Relaxed structures from a DFT study of interstitial Ni at the P core of the 30° Shockley partial in InP (F-43m)

They can include metastable forms and reference structures, such as a clean host or a free molecule. Learned potentials proposed many of the starting structures, and made any amorphous part.

The defect in the dipole's cell (In288NiP288), relaxed in r2SCAN:
577
Lattice="22.3452 -20.4671 0.9988 21.172 20.4671 -0.9253 0 0 16.707" pbc="T T T"
P 13.013 9.796 -0.404
In 27.556 7.214 -0.252
P 27.521 9.77 -0.252
In 15.443 10.633 -0.272
In 29.918 10.641 -0.335
P 17.898 6.384 -0.225
P 25.149 6.37 -0.192
In 20.317 7.223 -0.189
P 20.289 9.779 -0.203
In 22.703 10.622 -0.198
P 15.474 13.194 -0.244
P 22.706 13.18 -0.157
In 17.899 14.041 -0.166
In 25.114 14.023 -0.191
In 25.223 3.815 -0.132
P 17.974 16.598 -0.071
P 25.153 16.58 -0.106
In 15.814 0.426 0.038
In 22.944 0.413 0.025
In 20.398 17.464 -0.049
P 13.452 -0.463 0.118
In 28.002 -2.978 0.238
In 13.509 -3.02 0.302
P 30.536 -7.222 0.394
P 32.983 -3.739 0.372
In 11.172 -6.51 0.495
In 32.956 -6.317 0.486
P 11.166 -3.986 0.513
P 8.744 -7.285 0.628
In 6.384 -3.04 0.726
Ni 8.705 -0.514 0.725
In 35.424 -2.927 0.854
P 6.545 -0.466 0.861
In 4.16 0.469 1.025
P 42.973 -0.444 1.107
In 40.578 0.424 1.173
P 35.628 -0.397 1.286
P 4.428 3.007 1.252
In 6.866 3.846 1.299
P 6.93 6.403 1.419
In 35.933 3.881 1.524
P 35.977 6.432 1.563
In 9.37 7.216 1.615
P 11.888 2.935 1.721
P 33.528 3.123 1.693
In 31.152 7.28 1.707
P 31.136 9.826 1.736
In 11.803 10.679 1.666
In 14.305 3.83 1.843
P 14.25 6.387 1.765
P 28.768 6.381 1.831
P 16.66 9.787 1.827
In 26.313 10.609 1.845
In 28.832 3.821 1.892
P 21.527 6.372 1.906
In 16.676 7.229 1.853
In 23.939 7.214 1.897
P 23.905 9.77 1.888
In 19.081 10.631 1.884
P 19.099 13.19 1.925
P 26.302 13.163 1.886
In 21.514 14.041 1.941
P 31.27 -0.454 1.981
P 19.186 2.973 1.954
P 26.432 2.967 1.96
In 21.599 3.817 1.97
P 21.578 16.601 2.035
In 23.992 17.459 2.005
P 24.18 -0.442 2.11
In 19.344 0.423 2.128
In 26.581 0.413 2.073
P 16.943 -0.43 2.177
In 12.268 0.435 2.174
P 19.541 -17.484 2.304
In 21.946 -16.62 2.257
P 22.013 -14.062 2.34
In 24.426 -13.206 2.345
In 21.998 -6.392 2.342
P 21.932 -3.837 2.264
In 17.095 -2.983 2.299
In 24.345 -2.992 2.272
In 33.515 0.657 2.336
In 17.205 -13.195 2.402
P 17.207 -10.641 2.43
P 24.451 -10.648 2.375
In 19.614 -9.794 2.38
In 26.87 -9.798 2.42
P 19.588 -7.239 2.361
P 26.861 -7.241 2.387
P 14.699 -3.845 2.402
P 29.238 -3.836 2.359
In 31.659 -2.95 2.396
P 10.016 -0.654 2.395
In 14.752 -6.403 2.451
In 29.284 -6.392 2.462
P 31.735 -10.677 2.562
In 12.379 -9.821 2.564
P 12.357 -7.271 2.603
P 34.17 -7.214 2.602
In 9.957 -3.173 2.611
In 7.531 -6.469 2.731
In 36.605 -6.397 2.831
P 7.542 -3.925 2.797
P 36.666 -3.839 2.924
In 39.113 -3.01 3.022
P 3.006 -0.444 3.099
In 7.892 0.511 3.128
P 39.379 -0.461 3.241
In 0.609 0.433 3.155
In 36.987 0.371 3.355
P 8.121 3.027 3.414
P 37.107 2.954 3.575
P 10.592 6.329 3.731
In 34.78 7.264 3.666
In 10.604 3.747 3.757
In 32.386 3.981 3.809
P 32.351 6.509 3.799
In 13.011 7.223 3.836
P 13.013 9.795 3.775
In 29.931 10.638 3.84
In 27.561 7.226 3.922
P 27.528 9.781 3.925
In 15.439 10.64 3.905
P 15.463 13.202 3.933
P 15.534 2.967 3.969
P 30.041 2.964 3.967
In 17.958 3.818 4.028
In 25.222 3.817 4.04
P 17.893 6.374 3.954
P 25.155 6.373 3.982
In 20.313 7.219 3.99
P 20.29 9.777 3.974
In 22.704 10.625 3.98
P 22.714 13.185 4.021
In 17.888 14.042 4.015
In 25.124 14.037 3.988
In 30.129 0.385 4.109
P 22.819 2.968 4.065
P 17.952 16.599 4.118
P 25.179 16.6 4.076
In 20.372 17.464 4.13
P 27.738 -0.452 4.199
P 20.584 -0.438 4.203
In 22.979 0.417 4.188
P 23.143 -17.476 4.342
In 25.559 -16.606 4.349
In 20.721 -2.99 4.346
In 15.707 0.422 4.255
In 18.324 -16.631 4.4
P 25.636 -14.05 4.436
In 20.802 -13.21 4.433
P 23.213 -7.242 4.437
P 18.319 -3.842 4.378
P 25.568 -3.844 4.379
In 27.988 -2.993 4.421
P 13.29 -0.438 4.386
P 18.396 -14.068 4.477
In 28.059 -13.198 4.5
P 20.818 -10.65 4.465
P 28.096 -10.637 4.518
In 16.005 -9.802 4.529
In 23.231 -9.798 4.459
P 15.979 -7.25 4.519
In 18.381 -6.396 4.451
In 25.631 -6.398 4.464
P 32.996 -3.728 4.545
In 13.494 -2.991 4.488
P 13.606 -10.66 4.621
In 30.525 -9.79 4.631
P 30.539 -7.218 4.57
In 11.143 -6.428 4.704
In 32.959 -6.31 4.661
P 8.742 -7.279 4.808
P 11.11 -3.861 4.76
In 6.423 -3.033 4.917
In 35.463 -2.971 5.024
P 6.622 -0.459 5.089
In 33.6 0.649 5.133
In 4.223 0.448 5.183
P 42.898 -0.442 5.287
In 40.504 0.426 5.372
P 4.438 2.998 5.43
P 35.847 -0.474 5.487
In 6.869 3.862 5.501
P 6.93 6.414 5.599
In 35.959 3.889 5.68
P 35.985 6.436 5.742
In 9.37 7.219 5.789
In 11.801 10.68 5.842
P 11.846 2.883 5.924
P 33.572 3.099 5.866
P 14.234 6.359 5.946
In 31.146 7.284 5.908
P 31.136 9.826 5.92
In 14.28 3.793 6.03
In 28.82 3.824 6.034
P 28.762 6.383 6.005
In 16.662 7.215 6.029
P 16.653 9.776 6
In 26.316 10.612 6.022
P 19.198 2.974 6.128
P 26.423 2.967 6.133
In 21.609 3.82 6.146
P 21.532 6.374 6.082
In 23.944 7.216 6.07
P 23.908 9.772 6.064
In 19.075 10.623 6.06
P 19.096 13.181 6.097
P 26.305 13.167 6.066
In 21.51 14.038 6.114
P 31.476 -0.383 6.184
P 21.569 16.597 6.202
In 23.975 17.471 6.171
P 17.002 -0.442 6.298
P 24.154 -0.445 6.301
In 19.388 0.425 6.276
In 26.545 0.413 6.273
In 21.927 -16.615 6.433
P 21.93 -3.839 6.448
P 19.52 -17.482 6.48
P 22.006 -14.057 6.516
In 24.419 -13.196 6.522
P 19.587 -7.239 6.544
In 21.997 -6.393 6.522
P 14.729 -3.869 6.544
P 29.264 -3.813 6.532
In 17.117 -2.995 6.463
In 24.341 -2.994 6.452
In 12.118 0.391 6.543
In 17.212 -13.193 6.578
P 17.209 -10.639 6.613
P 24.45 -10.639 6.551
In 19.616 -9.794 6.559
In 26.872 -9.79 6.598
P 26.87 -7.231 6.563
In 14.773 -6.422 6.614
In 29.295 -6.374 6.638
In 31.688 -2.906 6.572
P 31.734 -10.675 6.738
In 12.39 -9.858 6.718
P 12.387 -7.317 6.729
P 34.166 -7.214 6.779
In 7.536 -6.465 6.912
In 9.938 -3.123 6.93
In 36.601 -6.401 7.021
P 7.535 -3.915 7.006
P 36.652 -3.845 7.131
In 39.089 -2.994 7.211
P 2.969 -0.432 7.225
In 0.584 0.44 7.297
In 7.676 0.447 7.257
P 39.316 -0.442 7.46
In 36.924 0.451 7.608
P 8.092 2.967 7.588
P 9.935 -0.637 7.731
P 37.104 3.006 7.766
In 34.773 7.259 7.848
In 10.568 3.746 7.94
P 10.579 6.326 7.907
P 13.01 9.79 7.95
In 32.372 3.892 7.958
P 32.361 6.445 7.966
In 13.002 7.218 8.011
In 29.917 10.632 8.018
P 15.561 2.973 8.141
P 30.004 2.996 8.133
P 17.9 6.386 8.128
In 27.556 7.212 8.102
P 27.521 9.769 8.102
In 15.439 10.63 8.082
P 15.469 13.19 8.109
In 30.183 0.449 8.214
P 22.819 2.967 8.246
In 17.975 3.833 8.198
In 25.226 3.816 8.221
P 25.149 6.371 8.162
In 20.319 7.224 8.165
P 20.289 9.78 8.151
In 22.703 10.624 8.156
P 22.703 13.181 8.197
In 17.892 14.039 8.187
In 25.11 14.029 8.162
P 25.133 16.586 8.247
P 27.789 -0.435 8.347
P 17.962 16.596 8.282
In 20.381 17.465 8.305
P 20.557 -0.435 8.398
In 15.867 0.439 8.386
In 22.957 0.414 8.38
P 23.134 -17.472 8.512
In 25.551 -16.602 8.513
In 20.715 -2.987 8.527
P 13.53 -0.488 8.479
In 18.333 -16.619 8.586
P 25.631 -14.047 8.608
In 20.802 -13.204 8.613
P 20.822 -10.646 8.644
In 23.234 -9.794 8.638
P 23.219 -7.237 8.615
In 18.376 -6.396 8.634
In 25.636 -6.388 8.638
P 18.311 -3.84 8.565
P 25.58 -3.833 8.554
In 13.56 -3.043 8.649
In 28.001 -2.978 8.591
P 18.397 -14.059 8.658
In 28.056 -13.199 8.68
P 28.093 -10.638 8.697
In 15.996 -9.805 8.71
P 15.971 -7.249 8.706
P 30.534 -7.22 8.747
P 32.983 -3.738 8.725
P 13.592 -10.656 8.811
In 30.522 -9.791 8.807
In 11.187 -6.582 8.847
In 32.956 -6.316 8.84
P 11.24 -4.064 8.859
P 8.746 -7.293 8.98
In 6.35 -3.014 9.097
In 35.424 -2.927 9.208
P 6.381 -0.449 9.235
In 4.053 0.477 9.361
P 42.939 -0.443 9.464
In 40.553 0.426 9.529
P 35.634 -0.396 9.642
P 4.408 3.01 9.607
In 6.862 3.841 9.664
P 6.924 6.398 9.776
In 35.934 3.879 9.881
P 35.978 6.429 9.924
P 9.982 -0.645 9.978
P 33.529 3.121 10.049
In 9.363 7.215 9.968
In 11.801 10.677 10.019
P 11.898 2.924 10.067
P 14.25 6.383 10.117
In 31.154 7.274 10.06
P 31.14 9.819 10.088
In 14.311 3.826 10.196
In 28.832 3.82 10.246
P 28.768 6.379 10.185
In 16.676 7.228 10.207
In 23.943 7.22 10.25
P 16.659 9.785 10.18
P 23.91 9.776 10.241
In 19.079 10.63 10.238
In 26.319 10.62 10.197
P 26.312 13.177 10.234
P 31.272 -0.453 10.335
P 19.192 2.975 10.306
P 26.433 2.967 10.314
In 21.605 3.821 10.323
P 21.531 6.376 10.259
P 19.095 13.188 10.278
In 21.509 14.039 10.294
In 26.583 0.414 10.429
P 21.563 16.598 10.387
In 23.971 17.463 10.357
P 16.968 -0.432 10.528
P 24.182 -0.441 10.469
In 12.255 0.41 10.472
In 19.363 0.426 10.485
In 21.93 -16.613 10.61
P 21.934 -3.837 10.623
In 24.347 -2.991 10.628
P 19.527 -17.483 10.658
P 22.005 -14.056 10.695
In 24.417 -13.2 10.699
P 24.446 -10.642 10.729
In 19.616 -9.796 10.737
P 19.591 -7.24 10.72
P 26.858 -7.233 10.74
In 22.001 -6.392 10.698
P 29.238 -3.834 10.713
In 17.115 -2.986 10.654
In 33.519 0.655 10.692
In 17.207 -13.196 10.759
P 17.209 -10.642 10.79
In 26.863 -9.788 10.771
In 14.765 -6.415 10.803
In 29.283 -6.389 10.816
P 14.725 -3.859 10.759
In 9.973 -3.114 10.833
In 31.659 -2.949 10.75
P 31.732 -10.678 10.915
In 12.387 -9.842 10.923
P 12.376 -7.296 10.96
P 34.169 -7.215 10.956
In 7.542 -6.445 11.076
P 7.566 -3.891 11.131
In 7.831 0.438 11.134
In 36.604 -6.398 11.186
P 36.665 -3.84 11.279
In 39.111 -3.01 11.38
P 2.941 -0.442 11.448
In 0.562 0.44 11.516
P 39.381 -0.462 11.609
In 36.989 0.369 11.717
P 8.144 2.936 11.732
P 37.106 2.953 11.934
In 34.78 7.266 12.028
In 10.605 3.74 12.094
P 10.59 6.321 12.076
P 13.012 9.792 12.127
In 32.387 3.982 12.164
P 32.352 6.51 12.154
In 13.009 7.219 12.187
In 29.932 10.641 12.186
P 15.539 2.973 12.32
P 30.042 2.965 12.321
P 17.896 6.376 12.306
P 25.156 6.375 12.336
In 20.315 7.221 12.343
In 27.562 7.228 12.274
P 20.292 9.779 12.327
P 27.529 9.784 12.276
In 15.439 10.639 12.258
In 22.706 10.628 12.332
P 15.463 13.202 12.287
In 25.128 14.04 12.336
P 22.819 2.969 12.42
In 17.964 3.819 12.379
In 25.222 3.818 12.394
P 22.718 13.188 12.371
In 17.889 14.042 12.37
P 25.184 16.604 12.415
In 22.977 0.417 12.547
In 30.13 0.386 12.463
P 17.954 16.599 12.474
In 20.375 17.464 12.489
P 27.739 -0.451 12.555
P 20.582 -0.438 12.568
In 15.693 0.426 12.574
P 23.128 -17.471 12.693
In 25.544 -16.6 12.695
P 18.319 -3.841 12.743
P 25.569 -3.842 12.736
In 20.721 -2.989 12.705
P 13.272 -0.447 12.667
In 18.322 -16.63 12.759
P 18.395 -14.068 12.836
P 25.629 -14.045 12.789
In 20.8 -13.209 12.792
In 28.047 -13.181 12.842
P 20.818 -10.65 12.824
In 23.231 -9.797 12.817
P 23.213 -7.241 12.795
In 18.381 -6.395 12.81
In 25.631 -6.395 12.82
In 13.488 -3.002 12.822
In 27.989 -2.992 12.777
P 28.092 -10.625 12.867
In 16.005 -9.8 12.888
P 15.979 -7.248 12.883
P 30.539 -7.216 12.923
P 32.996 -3.727 12.9
P 13.607 -10.657 12.99
In 30.525 -9.787 12.983
In 11.133 -6.397 13.016
In 32.959 -6.309 13.015
P 11.085 -3.821 13.013
P 8.744 -7.275 13.148
In 6.428 -3.025 13.261
P 6.646 -0.447 13.265
In 35.463 -2.971 13.38
In 4.236 0.445 13.472
In 33.601 0.65 13.49
P 42.909 -0.443 13.671
In 40.512 0.425 13.742
P 35.847 -0.475 13.847
P 4.443 2.995 13.763
In 6.868 3.879 13.782
P 6.931 6.426 13.924
In 35.959 3.89 14.038
P 35.985 6.438 14.101
In 9.375 7.218 14.137
P 33.572 3.1 14.221
In 11.803 10.681 14.194
P 11.869 2.917 14.258
P 14.243 6.374 14.298
In 31.146 7.293 14.26
P 31.134 9.836 14.272
In 14.296 3.812 14.383
In 28.82 3.828 14.387
P 21.531 6.372 14.435
P 28.763 6.387 14.358
In 16.67 7.224 14.382
In 23.943 7.214 14.424
P 16.658 9.783 14.353
P 23.906 9.77 14.417
In 19.08 10.628 14.413
In 26.315 10.609 14.374
P 26.303 13.163 14.415
P 31.476 -0.382 14.539
P 19.192 2.973 14.483
P 26.423 2.968 14.487
In 21.605 3.817 14.5
P 19.104 13.187 14.45
In 21.519 14.043 14.466
In 24.003 17.469 14.524
P 16.96 -0.435 14.645
In 19.357 0.422 14.629
In 26.544 0.415 14.628
P 21.589 16.603 14.555
P 24.153 -0.445 14.658
P 19.522 -17.483 14.837
In 21.929 -16.617 14.792
P 21.929 -3.839 14.807
In 17.094 -2.988 14.815
In 24.341 -2.993 14.809
In 12.12 0.415 14.8
P 22.008 -14.059 14.874
In 17.212 -13.19 14.936
In 24.419 -13.197 14.88
P 24.452 -10.64 14.907
In 19.616 -9.792 14.916
P 19.586 -7.237 14.902
P 26.871 -7.229 14.918
In 21.997 -6.393 14.879
P 14.698 -3.849 14.905
P 29.265 -3.813 14.887
In 31.688 -2.906 14.926
P 17.209 -10.637 14.972
In 26.872 -9.788 14.952
In 14.756 -6.405 14.967
In 29.296 -6.374 14.992
P 31.736 -10.676 15.089
In 12.378 -9.819 15.07
P 12.358 -7.268 15.073
P 34.168 -7.214 15.132
In 9.926 -3.097 15.196
In 7.535 -6.477 15.257
P 7.539 -3.936 15.331
In 7.671 0.587 15.332
In 36.603 -6.401 15.375
P 36.655 -3.845 15.486
In 39.093 -2.995 15.567
P 3.065 -0.433 15.582
P 9.924 -0.597 15.658
In 0.652 0.43 15.659
P 39.32 -0.444 15.824
P 8.085 3.042 15.892
In 36.928 0.451 15.965
P 37.108 3.005 16.121
In 34.767 7.275 16.199
In 10.583 3.747 16.279
In 32.371 3.898 16.311
P 10.583 6.329 16.257
P 32.359 6.452 16.32
In 13.005 7.223 16.364
P 15.553 2.97 16.497
P 30.004 2.998 16.486
In 30.183 0.451 16.567
P 22.816 2.966 16.6
In 17.967 3.83 16.554
P 20.54 -0.434 16.747
P 27.789 -0.435 16.699
P 23.152 -17.477 16.863
In 18.337 -16.62 16.943
In 25.569 -16.611 16.858
P 18.295 -3.833 16.916
P 25.581 -3.835 16.909
In 20.702 -2.986 16.88
P 18.4 -14.06 17.013
P 25.641 -14.055 16.96
In 20.805 -13.205 16.97
In 28.064 -13.205 17.024
P 20.825 -10.647 16.999
P 28.097 -10.643 17.047
In 23.236 -9.795 16.994
P 23.22 -7.239 16.969
In 18.365 -6.39 16.986
In 25.638 -6.39 16.994
In 15.99 -9.794 17.063
P 15.958 -7.238 17.058
P 13.582 -10.636 17.158
In 30.525 -9.794 17.159
